DFT results

Within rev-vdW-DF2//r2SCAN+rVV10, the reaction OH* + AcOH → OAc* + H2O (AcOH = acetic acid) on OH-terminated amorphous Al2O3 (7.2 OH nm⁻²) (1.11 nm² cell) (remark: r2SCAN+rVV10 missed its lab check on barriers; one patch of a glass that a learned potential made; the slab has a lower form) is found to have a transition-state energy (relative to the separated reactants) of -0.79 eV. Within B2GP-PLYP-D3(BJ)//ωB97X-D3(BJ), the gas-phase ion-pair formation e⁻ + CoCp(C2H4) → CoCp⁻ + C2H4⁺ + e⁻ (remark: not checked against measurements; spin-contaminated; a structure keeps a stray imaginary mode) is found to have a thermochemical threshold energy at 0 K of 10.84 eV. Within r2SCAN+rVV10, the reaction H2Se(g) → SeH* + H* (dissociative adsorption) at the two atoms of one dimer (bare Si and bare Si) on clean Si(001)-2×1 (2.36 nm² cell) is found to have a length of the new Se-Si bond in the product of 2.30 Å and a length of the new H-Si bond in the product of 1.49 Å. Within DFT (r2SCAN), the Mg_{Ga}–F_{N} pair in alpha-gallium nitride (charge +1) (remark: such values missed their lab check) is found to have an initial-state N 1s binding-energy shift from the perfect crystal (mean over 3 atoms 2.5 Å from the defect's centre) of -0.40 eV, an initial-state N 1s binding-energy shift from the perfect crystal (mean over 3 atoms 3.3 Å from the defect's centre) of 0.63 eV, an initial-state N 1s binding-energy shift from the perfect crystal (mean over 2 atoms 3.8 Å from the defect's centre) of 0.67 eV and an initial-state N 1s binding-energy shift from the perfect crystal (mean over 2 atoms 4.0 Å from the defect's centre) of 0.67 eV. O interstitial in an electrode/dielectric/electrode stack of amorphous HfO2 between TiN(001) (1.9 Å from the electrode's outer plane at interface 2, 8.6×10¹³ per cm²) was studied in DFT (r2SCAN) (remark: one site in one model; the defect moves or rebonds away from this site; includes a wider rearrangement of the stack; not checked against measurements), where its formation energy at the electrode's Fermi level (against O2 molecules) equals -4.78 eV. Within rev-vdW-DF2 on r2SCAN+rVV10 geometries, the reaction Si-N + CH3OH → Si-OCH3 + H-N of one molecule with one Si-N bond in amorphous SiCN:H dielectric whose H atomic fraction is 39% (represented by Si36N22C28H54) (at one 1.77 Å bond picked for a low transition state, with the attacked Si bonded to 2 N and 2 C, and the leaving N to 1 H and 2 Si at angles of 116° and 118° to the bond) (remark: barely checked against measurements; the glass is a bond-switching model; probably about 0.2 eV too low, to judge by coupled cluster on molecules; the attacked bond doesn't fully break) is found to have a transition-state energy (relative to the free gas and the empty glass) of 0.39 eV and an activation barrier (from the molecule's lowest state beside the bond) of 0.94 eV. the product complex (PC) for the ligand exchange WOF4(g) + AlH(CH3)2(g) → WH(O)F3(g) + Al(CH3)2F(g) (singlet) was studied in ωB97M-V//ωB97X-D3(BJ) (ωB97X-V for some structures) (remark: not checked against measurements), where its enthalpy at 298 K relative to the separated reactants equals -182.3 kJ/mol. monoclinic (P21/c) ZrO2 with Y on 12.5% of the cation sites, Ti on 6.25% of the cation sites and compensating vacancies on 3.12% of the O sites (stress-free, one quasi-random Zr26Y4Ti2O62 cell) was studied in DFT (LDA) (remark: not checked against measurements), where its mean optical permittivity equals 5.19.